First-principles data

According to r²SCAN, Hf incorporated on the Zr sublattice complexed with Si incorporated on the Zr sublattice (HfZr–SiZr) in monoclinic ZrO2 (charge -1, C1 symmetry, local vibrational mode: the highest of 2, mainly a stretch of O-Si) (remark: its lab check passed, but had no case like this) has a ²⁸Si→³⁰Si isotope shift of the harmonic frequency for the defect's Si atom of -4.7 cm⁻¹ and a harmonic isotopic shift on replacing ¹⁶O with ¹⁸O at a site 1.66 Å from the defect's Si of -32.3 cm⁻¹.